{"compound": "Cu2CdGeSeS3", "space_group": "#8", "system": "ordered Cm structure with 50% unlike-atom pairs", "method": "HSE06", "calculated band gap [eV]": 1.22}
{"compound": "MnPt4Cd3", "space_group": "#47", "system": "cell parameters taken from MnPt4Zn3", "method": "BEEF-vdW", "calculated band gap [eV]": 0.00}
{"compound": "WCuAl", "space_group": "#74", "method": "OFR2", "calculated band gap [eV]": 0.00}
{"compound": "VTaSiC3", "space_group": "#156", "system": "uniaxial strain ∥ [1-100]: -1%", "method": "optB88-vdW", "calculated band gap [eV]": 0.00}